According to r2SCAN+U, monoclinic V3O4F2 (C2/m, #12) has a magnetization of 0.36 T.

At the r2SCAN level, rhombohedral Ti2MoCo6Ni3 (R3m, #160) shows a magnetization of 0.33 T and a spin polarization of the density of states at the Fermi level of -38 %.

At the r2SCAN level, orthorhombic Ce2ZrSe5 (Pnma, #62) shows a magnetization of 0.12 T.

At the r2SCAN level, orthorhombic Ti2Fe2Zn (Immm, #71) shows a magnetization of 0.25 T and a spin polarization of the density of states at the Fermi level of -25 %.

At the r2SCAN level, monoclinic Sr2ZnNbO6 (P21/c, #14) shows a magnetization of 0.093 T and a spin polarization of the density of states at the Fermi level of -92 %.

At the r2SCAN level, monoclinic FeCoSb4 (P2/m, #10) shows a magnetization of 0.013 T and a spin polarization of the density of states at the Fermi level of -52 %.

According to r2SCAN, Co2NbSn (Fm-3m) has a magnetization of 0.60 T and a spin polarization of the density of states at the Fermi level of 93 %. In experiments on it, the saturation moment per atom is 0.172 μB.

At the r2SCAN level, Ag2PdF8 (P21/c) shows a magnetization of 0.17 T.